HSE06 run on wurtzite AlN [P6₃mc], Zn–Ga complex (Zn_Al–Ga_Al), charge +1, spin 1, about Cs symmetry, nucleus: Al with 4 N at 1.87 to 1.91 Å, 1.91 Å from the atom with the most spin (remark: the isotropic part lacks core polarization) finished: isotropic ²⁷Al hyperfine coupling a = -11.4 MHz, axial ²⁷Al hyperfine coupling b (A∥ = a + 2b) = 0.61 MHz